DFT results

- 4H-silicon carbide, (Mg_Si–Mg_Si) defect complex, 4H polytype, charge -1, spin 3/2, on the hexagonal site of Si and the quasi-cubic site of Si, about C1 symmetry, nucleus: C with 2 Si at 1.80 Å and 2 Mg at 2.07 to 2.09 Å, with the most spin: HSE06 hybrid DFT principal ¹³C hyperfine value (smallest in size) 0.09 MHz, principal ¹³C hyperfine value (middle in size) -3.63 MHz, principal ¹³C hyperfine value (largest in size) 51.6 MHz, core-polarization part of the isotropic ¹³C hyperfine coupling -23.1 MHz